First-principles data

Task: estimate the DD-r2SCANH with spin-orbit coupling result for trigonal V2ZnBaNa2O8 (P-3m1, No. 164).
Answer: E_g^dir − E_g (DD-r2SCANH) 0.14 eV